Task: estimate the HSE06 + spin-orbit coupling result for the In-for-Ge substitution at plane 4, site 3 (3 Ge + 1 Si coordination) in a-Ti$_{0.50}$(Si,Ge)0.50-on-Si$_{0.5}$Ge$_{0.5}$ contact sample 3.
Answer: E$_{seg}$ (bulk → site) -0.237 eV and change in n-type Schottky barrier height 0.398 eV

Task: estimate the the mean of r2SCAN and BEEF-vdW result for O$_{2}$ on adsorbate-free Pt(111).
Answer: barrier to O$_{2}$ dissociation 0.00 eV, reaction energy for dissociative O$_{2}$ adsorption -1.98 eV and surface work function (WF) before interaction with the incident O$_{2}$ 5.77 eV

Q: What does PET-MAD (a learned potential) give for oxygen on a +4.1% strained beryllium (0001) surface with a layer of cobalt just beneath the top atomic layer?
A: The adsorption energy of oxygen at a coverage of 1/4 ML is -5.37 eV, the differential adsorption energy of oxygen on going from 1/4 to 1/2 monolayer is -5.36 eV, the E$_{ads}$(O) from 1/2 to 1 ML is -4.02 eV and the vertical vibrational frequency of oxygen at a coverage of 1/4 monolayer is 492 cm⁻¹.

Task: estimate the kinetic Monte Carlo on the mean of r2SCAN and BEEF-vdW result for oxygen on Re(0001), after 14 L of O2 at 400 K (remark: a saddle wasn't confirmed).
Answer: coverage of adsorbed oxygen 0.55 ML

Q: What does r2SCAN (CP2K, on a learned potential's structure) give for the Σ17(530) boundary in tungsten (second structure) decorated with one boron atom in cavity 1 and one carbon atom in cavity 2?
A: The area-specific resistance is 1.244 fΩ m².

Q: What does r2SCAN (VASP, relaxed, spin orbit: False) give for In for Si in plane 4 (site 1, with 4 Si as neighbours) at a contact of amorphous Pt0.50Si0.50 on Si, sample 4?
A: The E$_{seg}$ (bulk → site) is -0.0275 eV, the change in n-type Schottky barrier height is 0.162 eV and the volume expansion caused by the dopant is 2.13 Å^3.

Q: What does PET-MAD (a learned potential) give for a Σ3 twist (110) grain boundary in Mo with S in hole 3 and S for its tight atom?
A: The segregation energy per point defect is -0.546 eV and the GB excess volume is 0.969 Å.

Q: What does BEEF-vdW (VASP, free layers: 2, k points: 12, layers: 4) give for O adsorbed on monolayer Al on Cd(0001)?
A: The adsorption energy of oxygen at a coverage of 1/4 ML is -4.15 eV and the vertical vibrational frequency of oxygen at a coverage of 1/4 monolayer is 311 cm⁻¹.

Q: What does PET-MAD (a learned potential) give for a Σ17(223) grain boundary in Cu?
A: The GB energy is 0.713 J/m² and the GB excess volume is 0.162 Å.

Q: What does BEEF-vdW (VASP, free layers: 2, k points: 12, layers: 4) give for oxygen on the (111) face of rhodium subjected to -1.3% strain?
A: The adsorption energy of oxygen at a coverage of 1/4 ML is -1.76 eV, the differential adsorption energy of oxygen on going from 1/4 to 1/2 monolayer is -1.35 eV, the E$_{ads}$(O) from 1/2 to 1 ML is -0.316 eV, the work function change at 1/4 ML is 0.72 eV and the vertical vibrational frequency of oxygen at a coverage of 1/4 monolayer is 473 cm⁻¹.

Q: What does LDA (CP2K, unrelaxed, basis: double-ζ polarised) give for a Σ5(310) grain boundary in Cu with S at interstitial site 1 (2-fold supercell)?
A: The area-specific resistance is 0.41 fΩ m².

Task: estimate the r2SCAN (VASP, relaxed, force limit: 0.01) result for the Al-for-Si substitution at plane 4, site 8 (4-fold coordinated by Si) in wide sample 7 of the a-Ti$_{0.50}$Si$_{0.50}$-on-Si contact.
Answer: E$_{seg}$ (bulk → site) -0.599 eV, change in n-type Schottky barrier height 0.367 eV and volume expansion caused by the dopant 2.08 Å^3